hybrid DFT (HSE06) gives In2AlN3 in Cmc21, no. 36 a calculated band gap Eg of 2.06 eV.
r2SCAN+U predicts that RbLiFe2Si4O12 in C2, no. 5 has a calculated band gap Eg of 2.87 eV.